Calculated properties

| crystal | system | method | remark | result |
|---|---|---|---|---|
| bare (100) face of TiN | HfCl4 adsorbed on a full inhibitor layer of pyridine (bound by pyridine → C5H4N* + ½ H2; 4.5 per nm²), less one molecule per cell,, 1.78 nm² slab cell, gas phase at 10 Pa | transition-state theory on r²SCAN+rVV10 | not checked against measurements; with estimated vibrations | base-10 logarithm of the equilibrium fractional coverage of the intact adsorbate at 250 °C, without reactions -3.0 |
| surface-bound C2H2 on (001)-oriented, Mo/N-terminated beta-phase Mo2N | - | detailed balance with unit sticking on r²SCAN+rVV10//rev-vdW-DF2 | the same calculation in rev-vdW-DF2 missed its lab check on binding energies | log10 of the desorption rate constant in s⁻¹ at 200 °C -14.6; log10 of the desorption rate constant in s⁻¹ at 300 °C -9.2; log10 of the desorption rate constant in s⁻¹ at 400 °C -5.4 |